According to r2SCAN, BaFeN2 in Cmce has an electron effective mass along the a axis of 1.7 m_e, a me* along c of 2.5 m_e and an effective electron mass in the b direction of 5.5 m_e.